Computed values

| formula | space group | system | method | remark | result |
|---|---|---|---|---|---|
| Pd$_{0.746}$Au$_{0.254}$ | Fm$\bar{3}$m, cubic | random mixed crystal | r²SCAN | - | mean magnitude of m$_{s}$(Pd) inside atomic spheres 0.29 μB |
| Sc$_{0.25}$V$_{0.75}$Ni$_{2}$Sn | Fm$\bar{3}$m, cubic | random mixed crystal | r²SCAN | - | mean magnitude of m$_{s}$(V) inside atomic spheres 1.03 μB |
| Sr0.2Ca1.8CuO3 | Immm | random alloy | r²SCAN | - | mean magnitude of m$_{s}$(Cu) inside atomic spheres 0.48 μB; mean magnitude of m$_{s}$(O) inside atomic spheres 0.05 μB |
| (Y$_{0.375}$Gd$_{0.625}$)$_{2}$O$_{3}$ | Ia$\bar{3}$, cubic | random mixed crystal | r²SCAN | - | mean magnitude of m$_{s}$(Gd) inside atomic spheres 6.85 μB |
| Mg$_{0.25}$Mn$_{0.75}$V$_{2}$O$_{4}$ | I4$_{1}$/a, tetragonal | random mixed crystal | r²SCAN+U | - | mean magnitude of m$_{s}$(Mn) inside atomic spheres 4.02 μB; mean magnitude of m$_{s}$(V) inside atomic spheres 1.51 μB |
| Ta$_{0.722}$Cr$_{0.278}$Si$_{2}$ | P6$_{2}$22, hexagonal | random mixed crystal | r²SCAN | - | mean magnitude of m$_{s}$(Cr) inside atomic spheres 0.93 μB |
| Zn$_{0.933}$Pd$_{0.067}$S | F$\bar{4}$3m, cubic | random mixed crystal | r²SCAN | - | mean magnitude of m$_{s}$(Pd) inside atomic spheres 0.43 μB |
| In$_{0.875}$Mo$_{0.125}$P | F$\bar{4}$3m, cubic | random mixed crystal | r²SCAN+rVV10 | - | mean magnitude of m$_{s}$(Mo) inside atomic spheres 0.99 μB |
| Fe$_{2}$Mn$_{0.25}$V$_{0.75}$Al | Fm$\bar{3}$m, cubic | random mixed crystal | r²SCAN | HSE06's gap comes out narrower than the semilocal one, so one of them is wrong | mean magnitude of m$_{s}$(Fe) inside atomic spheres 0.07 μB; mean magnitude of m$_{s}$(Mn) inside atomic spheres 2.62 μB |
| Ni$_{0.75}$Mg$_{0.25}$MoO$_{4}$ | P2/c, monoclinic | random mixed crystal | r²SCAN+U | - | mean magnitude of m$_{s}$(Ni) inside atomic spheres 1.69 μB |
| Fe$_{0.5}$Nb$_{0.5}$B | Cmcm, orthorhombic | random mixed crystal | r²SCAN | - | mean magnitude of m$_{s}$(Fe) inside atomic spheres 2.47 μB |
| Co$_{0.233}$Rh$_{0.767}$Ga | Pm$\bar{3}$m, cubic | random mixed crystal | r²SCAN | - | mean magnitude of m$_{s}$(Co) inside atomic spheres 1.23 μB; mean magnitude of m$_{s}$(Rh) inside atomic spheres 0.07 μB |